Within MS-PBEl, B2 TiCo is found to have a density of states N(E) averaged over approximately E_F ± 0.4 eV of 0.646 states/eV per atom, a DOS spin polarization near E_F of 57.51 % and a maximum site-projected spin moment of 1.300 Bohr magnetons.

A neutral Ti vacancy defect (Vac_Ti) in tetragonal intermetallic TiRh₂Al [I4/mmm] (simulation box of 32 atoms) was studied in r2SCAN meta-GGA, where its density of states N(E) averaged over approximately E_F ± 0.4 eV equals 0.384 states/eV per atom.

A Cs atom occupying a Ba lattice site (Cs_Ba) in rhombohedral intermetallic BaCa₃Ir [R-3m] (1 out of 7) was studied in DFT (PBEsol), where its density of states N(E) averaged over approximately E_F ± 0.4 eV equals 0.770 states/eV per atom.

Within DFT (PBEsol), Pd substituting for Rh in CrIr2Rh [Ama2] (1 in 8) is found to have a density of states N(E) averaged over approximately E_F ± 0.4 eV of 0.914 states/eV per atom, a DOS spin polarization near E_F of 17.72 %, a total spin moment m_s of the cell of 3.338 Bohr magnetons and a maximum site-projected spin moment of 0.754 Bohr magnetons.

Within vdW-DF-cx, neutral antisite Zn on the Mg sublattice (Zn_Mg) (next to 2 Ba, 9 Mg and 1 Zn) in triclinic intermetallic BaMg₁₁Zn [P-1] (simulation box of 26 atoms) is found to have a density of states N(E) averaged over approximately E_F ± 0.4 eV of 0.462 states/eV per atom.

MoPt2-type WPt₂ was studied in SCAN+rVV10, where its density of states N(E) averaged over approximately E_F ± 0.4 eV equals 0.481 states/eV per atom.

A Zn atom occupying a Pt lattice site (Zn_Pt) (next to 4 Ag and 8 Pt) in tetragonal intermetallic ZrPt₆Ag [P4/mmm] (doped with 4.17% zinc) was studied in r2SCAN meta-GGA, where its density of states N(E) averaged over approximately E_F ± 0.4 eV equals 0.667 states/eV per atom.

hexagonal tungsten monocarbide was studied in HSE06 hybrid DFT, where its density of states N(E) averaged over approximately E_F ± 0.4 eV equals 0.099 states/eV per atom.

tetragonal intermetallic Nb₃Au₂ [I4/mmm] was studied in HSE12s, where its density of states N(E) averaged over approximately E_F ± 0.4 eV equals 0.516 states/eV per atom.

Within r2SCAN+rVV10, a Zr atom occupying a W lattice site (Zr_W) in MnP-type tungsten monophosphide [Pnma] (1 out of 16) is found to have a density of states N(E) averaged over approximately E_F ± 0.4 eV of 0.433 states/eV per atom.

triclinic Mo₄ReS₅Se₅ [P1] was studied in TM, where its density of states N(E) averaged over approximately E_F ± 0.4 eV equals 0.460 states/eV per atom, its DOS spin polarization near E_F equals 3.65 % and its maximum site-projected spin moment equals 0.316 Bohr magnetons.

Within DFT (PBEsol), a sheet of NbTe3 is found to have a density of states N(E) averaged over approximately E_F ± 0.4 eV of 0.465 states/eV per atom.